Calculated properties

O-doped wurtzite Al$_{0.67}$Sc$_{0.33}$N with O on 6.25% of anion sites and charge-compensating vacancies on 2.08% of cation sites, stress-free, one quasi-random Al31Sc16N45O3 cell
functional: r²SCAN
remark: the same calculation in r2SCAN+rVV10 missed its lab check
high-frequency relative permittivity ε$_{∞}$ perpendicular to c: 4.82
high-frequency dielectric constant parallel to the c axis: 5.00

wurtzite Al0.83Sc0.17N with O on 12.5% of the anion sites and compensating vacancies on 4.17% of the cation sites, stress-free, one quasi-random Al38Sc8N42O6 cell
functional: r²SCAN
remark: the same calculation in r2SCAN+rVV10 missed its lab check
high-frequency relative permittivity ε$_{∞}$ perpendicular to c: 4.34
high-frequency dielectric constant parallel to the c axis: 4.56

wurtzite GaN with Gd on 16.7% of the cation sites, (0001) film at +3% biaxial strain, one quasi-random Ga40Gd8N48 cell
functional: r²SCAN
remark: the same calculation in r2SCAN+rVV10 missed its lab check
high-frequency relative permittivity ε$_{∞}$ perpendicular to c: 6.10
high-frequency dielectric constant parallel to the c axis: 6.04

wurtzite AlN co-doped with Zn (16.7% of cation sites) and Hf (16.7% of cation sites), (0001) film at -3% biaxial strain, one quasi-random Al32Zn8Hf8N48 cell
functional: DFT-LDA
remark: the same calculation in r2SCAN+rVV10 missed its lab check
high-frequency relative permittivity ε$_{∞}$ perpendicular to c: 5.51
high-frequency dielectric constant parallel to the c axis: 5.77

wurtzite Al0.75Sc0.25N with Zn on 4.17% of the cation sites and Zr on 4.17% of the cation sites, stress-free, one quasi-random Al32Sc12Zr2Zn2N48 cell
functional: r²SCAN
remark: the same calculation in r2SCAN+rVV10 missed its lab check
high-frequency relative permittivity ε$_{∞}$ perpendicular to c: 5.01
high-frequency dielectric constant parallel to the c axis: 5.25

wurtzite AlN with Mg on 25% of the cation sites and Zr on 25% of the cation sites, with the dopants filling adjacent basal planes in turn, stress-free, Al24Mg12Zr12N48 cell
functional: HSE
remark: the same calculation in r2SCAN+rVV10 missed its lab check
high-frequency relative permittivity ε$_{∞}$ perpendicular to c: 5.04
high-frequency dielectric constant parallel to the c axis: 5.02

AlN (wurtzite), Sc content 25% of cation sites, (0001) film at +3% biaxial strain, one quasi-random Al36Sc12N48 cell
functional: r2SCAN+rVV10
remark: this method missed its lab check
high-frequency relative permittivity ε$_{∞}$ perpendicular to c: 4.86
high-frequency dielectric constant parallel to the c axis: 5.12

wurtzite AlN with Er on 4.17% of the cation sites, stress-free, one quasi-random Al46Er2N48 cell
functional: HSE
remark: the same calculation in r2SCAN+rVV10 missed its lab check
high-frequency relative permittivity ε$_{∞}$ perpendicular to c: 4.24
high-frequency dielectric constant parallel to the c axis: 4.41

wurtzite AlN:Hf with 6.25% cation-site substitution and 2.08% of cation sites vacant for charge compensation, (0001) film at -2% biaxial strain, one quasi-random Al44Hf3N48 cell
functional: r2SCAN+rVV10
remark: this method missed its lab check
high-frequency relative permittivity ε$_{∞}$ perpendicular to c: 4.37
high-frequency dielectric constant parallel to the c axis: 4.60

wurtzite AlN co-doped with Zn (4.17% of cation sites) and Zr (4.17% of cation sites), stress-free, one quasi-random Al44Zn2Zr2N48 cell
functional: r2SCAN+rVV10
remark: this method missed its lab check
high-frequency relative permittivity ε$_{∞}$ perpendicular to c: 4.42
high-frequency dielectric constant parallel to the c axis: 4.65

hexagonal wurtzite AlN with a cation-site Si fraction of 4.17% and an anion-site C fraction of 4.17%, stress-free, one quasi-random Al46Si2C2N46 cell
functional: GGA-PBEsol
remark: the same calculation in r2SCAN+rVV10 missed its lab check
high-frequency relative permittivity ε$_{∞}$ perpendicular to c: 4.65
high-frequency dielectric constant parallel to the c axis: 4.88

wurtzite AlN with Ca on 16.7% of the cation sites and Ti on 16.7% of the cation sites, (0001) film at -3% biaxial strain, one quasi-random Al32Ca8Ti8N48 cell
functional: GGA-PBEsol
remark: the same calculation in r2SCAN+rVV10 missed its lab check
high-frequency relative permittivity ε$_{∞}$ perpendicular to c: 5.66
high-frequency dielectric constant parallel to the c axis: 5.90